Simulation summary

compound	space group	theory	E_form [eV atom⁻¹]
triclinic TaNb11Si11B	P1	DFT (r2SCAN)	-0.60
tetragonal DyAu2Al2	P4/nmm	DFT (r2SCAN)	-0.78
ZnBeO2	Pmc21	DFT (r2SCAN)	-2.24
cubic ordered CdTe0.25Se0.75	P-43m	HSE06+D3	-0.62
trigonal BiTa3O9	P-3m1	DFT (r2SCAN)	-2.71
trigonal TlY2Sc6Se3S9	P-3m1	DFT (r2SCAN)	-2.01
trigonal ScHf2Tl2N2	P-3m1	DFT (r2SCAN)	-1.14
trigonal B2AsP	P3m1	r²SCAN+rVV10	-0.27
rhombohedral Pb2ThO4	R-3m	DFT (r2SCAN)	-2.44
Ag(BF4)F2	P-1	r²SCAN+rVV10	-2.08
monoclinic Fe3Te4	C2/m	DFT (r2SCAN)	-0.07
orthorhombic MgZnAlO2(BO3)	Pbam	DFT-PBEsol	-2.51